First-principles data

Q: What does rSCAN give for tetragonal As2 Ca4 Cs4 P1 Sb1 (No. 107) (remark: doubtful: it includes the strain energy of another functional's geometry)?
A: The ΔE_mix vs. P4mm Cs2Ca2PAs and P4mm Cs2Ca2SbAs is 1.544 meV atom⁻¹.